Computed values

a 6-atom Cu cluster on TiN(111), with a full layer of NH in the places of the next N, lowest form found, unreacted with the surface
functional: r2SCAN+rVV10
remark: this method missed its lab check; an idealized termination
binding energy per atom against isolated adatoms (positive if bound): 0.47 eV
energy to detach one atom as an isolated adatom: 0.71 eV
energy per atom relative to the bulk metal: 1.58 eV
binding energy per atom against free atoms (positive if bound): 2.55 eV
energy to split into adsorbed clusters of 4 and 2 atoms: 1.42 eV
energy to split into adsorbed clusters of 3 and 3 atoms: 0.79 eV